LAK predicts that a (0001)-oriented film of Lu<sub>2</sub>O<sub>3</sub> (lutetium(III) oxide) (roughly 12 Å in thickness, outermost O sites occupied by S) has an ionization potential of 7.72 eV.
PBE gives the (11-20) face of CsKPtCl<sub>3</sub>Br<sub>3</sub> [R3m, rhombohedral] (11.2 Å thick film) an ionization potential of 6.62 eV.
LDA gives the (010) face of Ga<sub>3</sub>AlN<sub>4</sub> [Cm, monoclinic] (4.7 Å thick film) an ionization potential of 5.85 eV.
PBE+D3(BJ) predicts that a two-dimensional structure of tetradymite-type Sb<sub>2</sub>SeTe<sub>2</sub> [R-3m, rhombohedral] (1L) has an ionization potential of 4.88 eV.
PBE predicts that the (110) face of Mg<sub>3</sub>ZnO<sub>4</sub> [P4/mmm, tetragonal] (6.3 Å thick film) has an ionization potential of 4.82 eV.
HSE06 gives a substitutional Nb impurity at the Mo site (NbMo) in a sheet of MoSe<sub>2</sub> (molybdenum(IV) selenide) (with 14.3% niobium) an ionization potential of 5.72 eV.
HSE06@PBE gives the (11-20) face of CuPt-type InAlP<sub>2</sub> (8.0 Å thick film) an ionization potential of 5.94 eV.
optB86b-vdW predicts that the (110) face of rock-salt rubidium hydride (12.6 Å thick film) has an ionization potential of 3.31 eV.
PBE+D3 predicts that the (11-20) face of MgCdS<sub>2</sub> [P3m1, trigonal] (8.1 Å thick film) has an ionization potential of 6.31 eV.
PBEsol gives the (100) face of CdZn<sub>2</sub>S<sub>2</sub>Se [Imm2, orthorhombic] (5.9 Å thick film) an ionization potential of 5.76 eV.
PBE gives the (010) face of SiO<sub>2</sub> (silicon dioxide) [Pna2<sub>1</sub>, orthorhombic] (14.3 Å thick film) an ionization potential of 8.05 eV. In the lab, SiO2 (amorphous) shows an ionisation energy of 9.4 eV.
RPBE gives the (001) face of beta-silver(I) telluride [P2<sub>1</sub>/c, monoclinic] (3.9 Å thick film) an ionization potential of 3.79 eV.
PBE gives the (110) face of zinc-blende SiGe (hydrogen-terminated film, 5.9 Å thick) an ionization potential of 4.72 eV.
PBE gives the (11-20) face of Rb<sub>2</sub>PdC<sub>2</sub> [P-3m1, trigonal] (10.7 Å thick film) an ionization potential of 1.98 eV.
PBEsol predicts that a sheet of 10H-PbI2 [P3m1] (3 layers) has an ionization potential of 6.30 eV.
r2SCAN gives a two-dimensional structure of WMoSe<sub>2</sub>Te<sub>2</sub> (remark: doubtful) an ionization potential of 5.62 eV.